DFT results

## AuCu$_{2}$GeTe$_{4}$ [No. 121]
r2SCAN+SOC results
electronic DOS in a window of about ±0.4 eV centered on the Fermi energy: 0.406 states/eV per atom

## Co$_{2}$In$_{3}$AgCu$_{4}$ [No. 38]
PBEsol results
electronic DOS in a window of about ±0.4 eV centered on the Fermi energy: 0.785 states/eV per atom
spin polarization ratio near the Fermi energy: -58.01 %
largest on-site spin moment: 1.543 Bohr magnetons

## La$_{3}$Y$_{5}$S$_{8}$ [No. 166], neutral La vacancy, 32-atom supercell
optB86b-vdW results
electronic DOS in a window of about ±0.4 eV centered on the Fermi energy: 0.447 states/eV per atom

## Mg2Ir5GaB2 [P4/mbm], Au substituting for Ir (4-fold site), 1 in 20
OFR2 results
remark: doubtful
electronic DOS in a window of about ±0.4 eV centered on the Fermi energy: 0.255 states/eV per atom

## Hf$_{4}$Co$_{7}$Ge$_{6}$ [No. 229]
PBEsol results
electronic DOS in a window of about ±0.4 eV centered on the Fermi energy: 0.512 states/eV per atom

## Ca$_{4}$Cu [No. 114]
HISS results
electronic DOS in a window of about ±0.4 eV centered on the Fermi energy: 0.732 states/eV per atom
elastic modulus C$_{11}$: 45.59 GPa
elastic modulus C$_{12}$: 9.58 GPa
elastic modulus C$_{13}$: 9.90 GPa
elastic modulus C$_{33}$: 34.09 GPa
elastic modulus C$_{44}$: 0.15 GPa

## Co$_{2}$Pt$_{3}$Ni [No. 123], Fe on the Co site (site 1 of 3), 12.5% Fe doping
PBEsol results
electronic DOS in a window of about ±0.4 eV centered on the Fermi energy: 1.215 states/eV per atom
spin polarization ratio near the Fermi energy: -37.81 %
total spin moment m$_{s}$ of the cell: 22.49 Bohr magnetons
largest on-site spin moment: 2.985 Bohr magnetons

## HfGe [No. 225], As on the Ge site, substitution level 1/16
N12 results
electronic DOS in a window of about ±0.4 eV centered on the Fermi energy: 0.289 states/eV per atom

## Ag$_{2}$Al [No. 10]
MS0 results
remark: doubtful: it relaxed to a cell whose proportions differ from the given one's by over 8%
electronic DOS in a window of about ±0.4 eV centered on the Fermi energy: 0.197 states/eV per atom

## SrLaAg2Ge2 [P-3m1], neutral Ag vacancy, 24-atom cell
BEEF-vdW results
electronic DOS in a window of about ±0.4 eV centered on the Fermi energy: 0.664 states/eV per atom

## β1-Cu$_{3}$Al [No. 225], Ti on the Al site, substitution level 1/8
HSE06 results
electronic DOS in a window of about ±0.4 eV centered on the Fermi energy: 0.314 states/eV per atom

## Y$_{3}$Tl [No. 166], Hg on the Tl site, doped at 1 in 9, biaxially strained by +0.75% in the (111) plane
PBEsol results
electronic DOS in a window of about ±0.4 eV centered on the Fermi energy: 1.234 states/eV per atom

## YRhPdIn [No. 216], Au on the Rh site, substitution level 1/8
r2SCAN+D3(BJ)-ATM+SOC results
electronic DOS in a window of about ±0.4 eV centered on the Fermi energy: 0.578 states/eV per atom

## Fe3Al [Fm-3m], Cd substituting for Fe (next to 8 Fe), 1 in 24
r2SCAN results
electronic DOS in a window of about ±0.4 eV centered on the Fermi energy: 0.770 states/eV per atom
spin polarization ratio near the Fermi energy: -55.15 %
largest on-site spin moment: 2.691 Bohr magnetons

## Cu$_{4}$CrSe$_{4}$ [No. 121], W on the Cr site, substitution level 1/4
r2SCAN results
electronic DOS in a window of about ±0.4 eV centered on the Fermi energy: 0.350 states/eV per atom
spin polarization ratio near the Fermi energy: 83.10 %
total spin moment m$_{s}$ of the cell: 8 Bohr magnetons
largest on-site spin moment: 3.214 Bohr magnetons

## ordered Hf$_{0.25}$Zr$_{0.75}$Se$_{0.25}$Te$_{1.75}$ [No. 6], S on the Te site (site 5 of 7), substitution level 1/14
HSE06+D3(BJ) results
electronic DOS in a window of about ±0.4 eV centered on the Fermi energy: 0.125 states/eV per atom

## HfGe$_{2}$ [No. 15]
PBEsol results
electronic DOS in a window of about ±0.4 eV centered on the Fermi energy: 0.285 states/eV per atom

## LaMnAl$_{11}$ [No. 2], Zn on the Al site (next to 10 Al), substitution level 1/22
HSE03 results
electronic DOS in a window of about ±0.4 eV centered on the Fermi energy: 0.379 states/eV per atom

## Ni$_{3}$Ag$_{6}$In$_{2}$ [No. 12]
AM05 results
electronic DOS in a window of about ±0.4 eV centered on the Fermi energy: 0.534 states/eV per atom

## Ti$_{2}$MnF$_{9}$ [No. 164], Cl on the F site (next to 1 Mn and 1 Ti), substitution level 1/27
PBEsol results
electronic DOS in a window of about ±0.4 eV centered on the Fermi energy: 0.431 states/eV per atom
spin polarization ratio near the Fermi energy: 72.02 %
total spin moment m$_{s}$ of the cell: 18 Bohr magnetons
largest on-site spin moment: 4.285 Bohr magnetons

## AgAl$_{4}$ [No. 12], Ge on the Al site, substitution level 1/24
LDA results
electronic DOS in a window of about ±0.4 eV centered on the Fermi energy: 0.370 states/eV per atom

## IrPd$_{3}$Ni$_{4}$Si$_{8}$ [No. 8], neutral Pd vacancy (next to 2 Ni, 2 Pd and 6 Si), 32-atom supercell
PBEsol results
electronic DOS in a window of about ±0.4 eV centered on the Fermi energy: 0.295 states/eV per atom

## ZrPS [No. 12], neutral interstitial Zr, 30-atom supercell
SOGGA results
electronic DOS in a window of about ±0.4 eV centered on the Fermi energy: 0.234 states/eV per atom

## MoNi9Ga2 [P4/mmm], neutral Ga vacancy, 48-atom cell
r2SCAN+SOC results
electronic DOS in a window of about ±0.4 eV centered on the Fermi energy: 0.809 states/eV per atom